Crystal, Case, Method, Remark, Lower limit of log10 of the uptake rate on bare Si over that on HfO2 (400 °C), Lower limit of log10 of the uptake rate on bare Si over that on HfO2 (500 °C), Lower limit of log10 of the uptake rate on bare Si over that on HfO2 (600 °C), Upper limit of log10 of the uptake rate on bare Si over that on HfO2 (400 °C), Upper limit of log10 of the uptake rate on bare Si over that on HfO2 (500 °C), Upper limit of log10 of the uptake rate on bare Si over that on HfO2 (600 °C)
"bare Si(100), with buckled dimers (p(2×2)) versus amorphous HfO2 with 6.7 OH per nm²", "initial uptake of SiH3Cl with no inhibitor, precursor at 10 Pa", transition-state theory on HSE06-D3(BJ)//r²SCAN+rVV10 (no better than guessing on published processes), "r2SCAN+rVV10 missed its lab check on sticking probabilities; first steps on ideal surfaces, not a film's selectivity; one patch of a glass that a learned potential made; the limits are for a further step that takes 1 s or no time; this approach missed its lab check on selectivity; uptake on HfO2 may be too low", -0.3, -0.3, -0.8, 4.6, 4.7, 3.7